FrAgCu2Se2 in C2/m, No. 12, +2% (010) biaxial strain, out-of-plane dimension fixed | r2SCAN (remark: without LO-TO splitting) | highest-frequency Γ mode without LO–TO splitting 323 cm^-1
Be$_4$Te$_3$Se in Amm2, (010) plane strained biaxially by +3%, remaining dimensions unchanged | AM05 (remark: without LO-TO splitting) | highest-frequency Γ mode without LO–TO splitting 493 cm^-1